Task: estimate the BEEF-vdW result for the (001) facet of ferberite (FeWO₄) (P2/c) (9.8 Å slab) (remark: doubtful: it includes the strain energy of another functional's geometry).
Answer: surface energy σ 0.9 J/m²

Task: estimate the GGA-PBEsol result for the (100) facet of tetragonal PdZn₃ (I4/mmm) (5.7 Å slab).
Answer: surface energy σ 1.4 J/m²

Task: estimate the PET-OMat-S (machine-learned potential) result for the (112̄0) facet of trigonal ordered NbW₀.₅Mo₀.₅C₂ (P3m1) (4.4 Å slab).
Answer: surface energy σ 2.9 J/m²

Q: What does GGA-PBEsol give for the (100) facet of tetragonal BaMnPF (P4/nmm) (5.9 Å slab)?
A: The surface energy σ is 0.9 J/m².

Q: What does SevenNet-0 (machine-learned potential) give for the (110) surface of V2Ir3Al (P4/mmm) (7.9 Å film)?
A: The surface energy σ is 1.6 J/m².

Q: What does HSE give for the (010) facet of cobaltite (CoAsS) (11.0 Å slab)?
A: The surface energy σ is 1.5 J/m².

Task: estimate the vdW-DF3-opt2 result for the (100) facet of tetragonal BaAg₄Sb₂ (P4₂/mnm) (4.2 Å slab) (remark: doubtful: it includes the strain energy of another functional's geometry).
Answer: surface energy σ 0.8 J/m²

Q: What does DFT-LDA give for the (001) facet of tetragonal PdTeI (P4₂/mmc) (11.2 Å slab) (remark: doubtful: it includes the strain energy of another functional's geometry)?
A: The surface energy σ is 0.3 J/m².

Q: What does r2SCAN+SOC give for the (101) surface of MoIr2 (I41/amd) (7.6 Å film) (remark: doubtful: it includes the strain energy of another functional's geometry)?
A: The surface energy σ is 3.4 J/m².

Task: estimate the GGA-PBEsol result for the (0001) surface of Co3Ga4 (R-3m) (6.4 Å film).
Answer: surface energy σ 1.6 J/m²

Task: estimate the r²SCAN result for the (100) facet of tetragonal NiTe (I4/m) (4.5 Å slab).
Answer: surface energy σ 0.4 J/m²

Task: estimate the DFT-LDA result for the (110) facet of tetragonal Ti₂Ag₃ (P4/nmm) (9.4 Å slab) (remark: doubtful: it includes the strain energy of another functional's geometry).
Answer: surface energy σ 1.7 J/m²

Q: What does r2SCAN+SOC give for the (10-10) surface of Au5Cu (P-62m) (8.5 Å film)?
A: The surface energy σ is 1.1 J/m².

Q: What does SevenNet-l3i5 (machine-learned potential) give for the (100) facet of tetragonal Ba₃LaO₄ (I4/mmm) (13.4 Å slab)?
A: The surface energy σ is 0.0 J/m².

Task: estimate the MACE-MPA-0 (machine-learned potential) result for the (100) facet of tetragonal Mg₅La₂Sc (I4/mmm) (12.5 Å slab) (remark: doubtful: the cell's symmetry or starting geometry may have kept it from a lower structure).
Answer: surface energy σ 0.7 J/m²

Q: What does HSE give for the (001) surface of Zr6NO2 (Pnnm) (4.9 Å film) (remark: doubtful: it includes the strain energy of another functional's geometry)?
A: The surface energy σ is 1.7 J/m².